{"formula": "RuRh4", "sg": "C2/m, #12", "xc": "DFT-r2SCAN", "density of electronic states g(E) within roughly 0.4 eV on either side of the Fermi level [states/eV per atom]": 1.183, "Hill shear modulus [GPa]": 175.1, "aggregate Young's modulus Y (VRH) [GPa]": 437.9, "isotropic Poisson ratio (VRH)": 0.251, "polycrystalline longitudinal sound velocity [km/s]": 6.500, "speed of sound (shear waves, polycrystal) [km/s]": 3.750}
{"formula": "RaMnTeO6", "sg": "P312, #149", "case": "neutral Vac_{O} center, cell size N_atoms = 27", "xc": "DFT-r2SCAN", "total spin moment per cell [Bohr magnetons]": 9}
{"formula": "La2In", "sg": "Pnma, #62", "xc": "DFT-r2SCAN", "atomic volume [Å3/atom]": 33.0}
{"formula": "Ir8Al7Co", "sg": "I4/mmm, #139", "case": "dopants close together", "xc": "r2SCAN+rVV10", "remark": "doubtful", "E(pair) − E(isolated defects) [eV]": 0.372}
{"formula": "LuO2", "sg": "C2/m, #12", "case": "(010) facet, thickness t = 5.3 Å", "xc": "DFT-PBEsol", "EA [eV]": 1.76}
{"formula": "Mg2YPt9", "sg": "P4/mmm, #123", "case": "Sn_{Mg} center, 1/4 substitution", "xc": "HSE03", "density of electronic states g(E) within roughly 0.4 eV on either side of the Fermi level [states/eV per atom]": 0.590}
{"formula": "MgZn5S5Te", "sg": "P3m1, #156", "case": "I_{S} center (site 5 of 5), 1/15 substitution", "xc": "DFT-r2SCAN", "unit-cell parameter a [Å]": 3.989, "unit cell dimension c [Å]": 19.49, "mean distance between the dopant and its 4 nearest neighbours [Å]": 2.825, "relative change in volume per atom [%]": 3.969}
{"formula": "Ag3SF2", "sg": "Immm, #71", "xc": "PET-MAD-S 1.6 (machine-learned potential)", "bulk modulus K [GPa]": 78}